Computed values

Formula  Symmetry  Case  Functional  Result
LaY3Se4  Pm-3m  -  DFT (r2SCAN)  mean density of states in a window of roughly ±0.4 eV centred on EF 0.508 states/eV per atom; Voigt–Reuss–Hill shear modulus 32.91 GPa; isotropic Young's modulus in the Voigt–Reuss–Hill (VRH) scheme 87.01 GPa; second-order elastic constant C11 201.1 GPa; second-order elastic constant C12 21.68 GPa; second-order elastic constant C44 14.20 GPa
rock-salt hafnium mononitride  -  carbon substituting for nitrogen (CN), 1/16 substitution  DFT-LDA  mean density of states in a window of roughly ±0.4 eV centred on EF 0.289 states/eV per atom
Nb3Si8W  Immm, No. 71  -  DFT (r2SCAN)  mean density of states in a window of roughly ±0.4 eV centred on EF 0.259 states/eV per atom
L12 scandium trialuminide  -  neutral scandium vacancy (VSc), supercell size: 32 atoms  DFT (PBE)  mean density of states in a window of roughly ±0.4 eV centred on EF 0.351 states/eV per atom
dicobalt germanide  Pnma, No. 62  -  DFT (PBEsol)  mean density of states in a window of roughly ±0.4 eV centred on EF 1.066 states/eV per atom; spin polarization around the Fermi energy -15.94 %; largest single-site spin moment (m_max) 0.494 μ_B
NbZrCN  P4/mmm  -  optB88-vdW  mean density of states in a window of roughly ±0.4 eV centred on EF 0.364 states/eV per atom
molybdenum mononitride  P6_3/mmc, No. 194  -  DFT-LDA  mean density of states in a window of roughly ±0.4 eV centred on EF 0.421 states/eV per atom
AgIr  P4/mmm, No. 123  -  DFT (PBEsol)  mean density of states in a window of roughly ±0.4 eV centred on EF 1.297 states/eV per atom; spin polarization around the Fermi energy -9.90 %; largest single-site spin moment (m_max) 0.521 μ_B
CHfSiTi  Pmc2_1, No. 26  boron substituting for carbon (BC), 1/8 substitution  optB88-vdW  mean density of states in a window of roughly ±0.4 eV centred on EF 0.358 states/eV per atom
Au4In7Sb  Amm2, No. 38  neutral gold-on-indium antisite (AuIn) (site 3 of 5), supercell size: 24 atoms  LAK  mean density of states in a window of roughly ±0.4 eV centred on EF 0.312 states/eV per atom
ordered Hf0.5Ti0.5B2  P6/mmm, No. 191  -  DFT-LDA  mean density of states in a window of roughly ±0.4 eV centred on EF 0.130 states/eV per atom
Si3C  P-4m2  Al substituting for Si (next to 4 Si), 4.17% Al  DFT (PBE)  mean density of states in a window of roughly ±0.4 eV centred on EF 0.207 states/eV per atom